beta-FeB (Pnma) by PBEsol+DMFT at 600 K with a fixed double counting → spectral weight on magnetic ions normalised to the total at the poorer edge of the DMFT energy gap, assigned 0 if there is no gap or a broad band sets it 0.00 %, site-averaged persistent magnetic moment μ_Fe in DMFT 0.94 μ_B